Calculated properties

Compound & System & Functional & Kinetic energy of the departing fragment along the normal (at 14.91 fs) [eV] & Kinetic energy of the departing fragment along the normal (at 30.39 fs) [eV] & Kinetic energy of the departing fragment along the normal (at 47 fs) [eV] & Kinetic energy of the departing fragment along the normal (at 61.85 fs) [eV] & Kinetic energy of the departing fragment along the normal (at 82.85 fs) [eV] & Kinetic energy of the departing fragment along the normal (at 103.84 fs) [eV] \\
\hline
rearranged form of bare monoclinic HfO2(001), then modified (O replaced by S: 8.5 per nm²) & recoil ejection of HfS from the surface, kick along the outward normal to the group HfS as a whole with ligands that it shared with its neighbours, which has 2 Hf-O, 3 Hf-S and 1 S-Hf bonds to the surface and whose Hf lies 1.38 Å below the highest atom, 1.06 nm² cell at 0 K, one trajectory after a recoil of 15.58 eV, the departing fragment being the kicked atoms with any ligands that hung on them, less any that have broken away & r2SCAN molecular dynamics & 13.72 & 11.19 & 9.52 & 8.32 & 6.61 & 5.13 \\